Simulation summary

With MACE-MPA-0 (machine-learned potential), we obtain for TiVP (P-62m) an E_form of -1.05 eV atom⁻¹.